[r²SCAN on HSE06 geometries] wurtzite AlN (P63mc), Hf on Al's site next to Zr on Al's site, charge -1, spin 1/2, about Cs symmetry, nucleus: Al with 4 N at 1.85 to 1.90 Å, 4.12 Å from the atom with the most spin, mean of 2 alike (remark: the isotropic part lacks core polarization): a_iso(²⁷Al) = -5.29 MHz, axial part b of the aluminum-27 hyperfine interaction (A∥ = A_iso + 2b) = 1.63 MHz
[DD-PBE0 on HSE06 geometries] α-alumina (R3̄c), Mo at the Al position, charge +1, spin 1, about C1 symmetry, nucleus: Al with 6 O at 1.83 to 1.99 Å, 3.54 Å from the atom with the most spin, mean of 2 alike (remark: the isotropic part lacks core polarization): a_iso(²⁷Al) = 5.64 MHz, axial part b of the aluminum-27 hyperfine interaction (A∥ = A_iso + 2b) = 0.80 MHz